* α-quartz SiO₂ (space group P3₂21), B_{Si}-P_{Si} associate, charge +1, C1 symmetry, local vibrational mode: the 2nd highest of 2, in a phonon gap: r2SCAN (remark: its lab check passed, but had no case like this) harmonic vibrational frequency 994 cm^-1, ω_harm (defect B: ¹¹B → ¹⁰B) 997 cm^-1, ω_harm (¹⁶O→¹⁸O, one O at 1.45 Å from defect B) 958 cm^-1
* (111) face of silicon with one hydrogen atom chemisorbed on each outermost atom, band of the Si-H stretch of SiH bonded to three Si (5 modes per cell) at the reacting site before the step Si-H* + SiMe3(NMe2) → Si-SiMe3* + HNMe2, 1.2 nm² per periodic cell: PBEsol harmonic vibrational frequency (intensity-weighted average) 2090 cm^-1
* alpha-Al2O3 (space group R-3c), C on Al's site next to a vacancy of Al, charge -2, C3 symmetry, local vibrational mode: the 2nd highest of 2, mostly of atoms other than the defect's C: PBEsol at r2SCAN's lattice (remark: its lab check passed, but had no case like this) harmonic vibrational frequency 1077 cm^-1
* β-Si3N4(0001) with 6.0 F and 6.0 NH per nm², band of the Si-F stretch of F bonded to Si (mixed with the motion of the slab's own bonds; 9 modes per cell), 1.5 nm² cell: r2SCAN+rVV10 (remark: such values missed their lab check in r2SCAN+rVV10) harmonic vibrational frequency (intensity-weighted average) 885 cm^-1, harmonic vibrational frequency upon H-to-D isotopic substitution 887 cm^-1
* 4H-SiC, Al_{Si}-Hᵢ associate, 4H polytype, charge 0, Cs symmetry, local vibrational mode: the 4th highest of 4, a bend or wag of H across its bond to C, in a phonon gap: r2SCAN (remark: its lab check passed, but had no case like this) harmonic vibrational frequency 683 cm^-1
* gaseous Ge(SH)⁺, singlet, cation of: (sulfanyl)germanium: ωB97X-D3(BJ) harmonic frequency 1 of 3 (lowest to highest) 473 cm^-1, harmonic frequency 2 of 3 (lowest to highest) 584 cm^-1, harmonic frequency 3 of 3 (lowest to highest) 2650 cm^-1
* Si₀.₅Ge₀.₅(100)-(2×1) at 1 ML H coverage (one H on each dimer atom), band of the symmetric C-H stretch of CH3 bonded to Si (3 modes per cell) at the reacting site after the step Si-H* + SiMe3(NMe2) → Si-SiMe3* + HNMe2, 1.2 nm² per periodic cell: rev-vdW-DF2 (remark: one random arrangement of the alloy; the product may have lower forms) harmonic vibrational frequency (intensity-weighted average) 2927 cm^-1
* baddeleyite-type HfO₂, C_{O}-Sc_{Hf} associate, charge +2, at a 3-fold site of O, C1 symmetry, local vibrational mode: the 2nd highest of 2, mainly a stretch of O-C: r2SCAN (remark: its lab check passed, but had no case like this; may lie within the host's longitudinal optical band) harmonic vibrational frequency 859 cm^-1, harmonic LVM frequency (defect carbon as ¹³C instead of ¹²C) 840 cm^-1, ω_harm (¹⁶O→¹⁸O, one O at 1.44 Å from defect C) 846 cm^-1